Computed values

* Cu₂Zn₂O₃ (copper zinc oxide) (P4₂/nmc, #137): DFT-r2SCAN magnetic moment per atom 0.00 Bohr magnetons per atom
* YAu3P2 (Cm): r²SCAN+rVV10 heat of formation -0.59 eV per atom
* NiAs-type manganese monoantimonide (20-21): DFT-r2SCAN E_surf 0.81 J/m^2
* Be₄CN (R-3m, #166): DFT-r2SCAN crystal density 2.38 g cm⁻³, ΔE vs. competing phases 265 meV per atom, energy of cohesion 4.99 eV per atom